[PBEsol] AgCd2GaSe4 (silver cadmium gallium selenide) (Cm), (010)-oriented surface, d_slab = 4.2 Å: EA = 3.82 eV
[HSE12s] ordered K2Mg0.5Cd0.5Sn(11-20) (P-6m2), d_slab = 10.4 Å: EA = 2.57 eV
[rVV10] ordered Hf0.6Ti0.4SSe (Cm), isolated sheet, 2-layer: EA = 5.59 eV
[PBEsol] Cd6SSe4Te (C2), (100) surface, 19.4 Å film: EA = 4.65 eV
[r2SCAN] Ca1 O5 Se2(001) (C2/c), d_slab = 13.4 Å: EA = 3.01 eV
[PBEsol] Ge1 Hg1 Se1(110) (Pmn2_1), d_slab = 6.6 Å: EA = 4.14 eV
[HISS] BeAg2SnS4 (beryllium silver tin sulfide) (I-4), (100)-oriented surface, d_slab = 11.3 Å: EA = 3.47 eV
[SOGGA] Co1 F2 O6 S2 (P-3), isolated sheet, 2-layer: EA = 5.46 eV
[HISS+SOC] Na2TlAs (P21/m), (010) surface, 4.5 Å film: EA = 1.93 eV
[PBEsol] Rb2LiCoCl6 (P-3m1), (11-20) surface, 13.7 Å film: EA = 4.87 eV
[HSE06] CaMgGe (calcium magnesium germanide) (Pnma), (001)-oriented surface, d_slab = 8.3 Å: EA = 2.41 eV
[HSE06] Sr2CdO3 (strontium cadmium oxide) (Immm), (100)-oriented surface, d_slab = 10.6 Å: EA = 2.29 eV